DFT results

When Sr3NpO6 in R-3 is calculated with r²SCAN+U, the Np–O nearest-neighbor distance is 2.08 Å and the Sr–O nearest-neighbor distance is 2.46 Å. When AgNbF6 in R-3 is calculated with r2SCAN meta-GGA, the energy above hull (E_hull) is 5 meV atom⁻¹, the energy of cohesion is 4.68 eV atom⁻¹ and the density ρ is 4.07 g/cm³. When C11H14AuCl4NOS in P-1 is calculated with r²SCAN+rVV10 shifted to the HSE06 gap, the direct absorption edge (α = 1 μm⁻¹) is 3.06 eV, the calculated absorption edge offset above Eg is 0.22 eV, the direct absorption edge (α = 10 μm⁻¹) is 3.92 eV, the α_direct at λ = 589 nm is 0.00 per μm and the limiting efficiency of a 0.5-micrometre-thick solar cell based on the direct absorption spectrum is 4.5 %. We ran r2SCAN meta-GGA on Tb4MgIr in F-43m and found that its G is 26.4 GPa, its Young's modulus is 69.2 GPa, its Poisson's ratio is 0.31, its density ρ is 8.73 g/cm³, its bulk modulus is 60.1 GPa and its elastic anisotropy (universal index) is 0.01.